Formula & Space group & Case & Method & Theoretical minimum vertical band gap [eV] \\
\hline
CdHg₂Zn₂Te₅ & No. 5 & - & HSE06 & 1.049 \\
Lu₂S₂Te(010) surface & No. 71 & t_film = 5.2 Å & HISS & 3.676 \\